Boltzmann transport at a constant relaxation time (r²SCAN's bands fitted to HSE06's, with spin-orbit coupling) run on BiGeTe3 [R-3], temperature: 900, bands: hse06, doping: 20 finished: Seebeck coefficient at 900 K and a hole concentration of 10²⁰ cm⁻³ in the constant relaxation time approximation = 213 μV/K, transport effective mass of holes for p = 10²⁰ cm⁻³ at 900 K = 0.49 m_e, Nv*K* for holes (p = 10²⁰ cm⁻³, T = 900 K) = 2.1, (S²σ)_max for hole doping (CRTA, τ = 10 fs, T = 900 K) = 31.8 μW/(cm K²), p-type PF_max (best axis, 900 K, τ = 10 fs) = 36.5 μW/(cm K²), p-type PF_best/PF_worst at 900 K and the optimal doping for the best axis = 1.6